Task: estimate the DFT-r2SCAN result for Bi1 C3 Ti4 in R-3m (remark: elastically unstable).
Answer: elastic stiffness constant C11 355 GPa, elastic stiffness constant C12 106 GPa, elastic stiffness constant C13 73.1 GPa, elastic stiffness constant C33 241 GPa, elastic stiffness constant C44 -18.1 GPa and elastic stiffness constant C14 20.0 GPa

Task: estimate the DFT-r2SCAN result for Co1 Hf4 Ni1 P2 in Pm.
Answer: elastic stiffness constant C44 127 GPa, elastic stiffness constant C55 97.8 GPa, elastic stiffness constant C66 118 GPa, elastic stiffness constant C15 -6.8 GPa, elastic stiffness constant C25 4.6 GPa and elastic stiffness constant C35 -14.4 GPa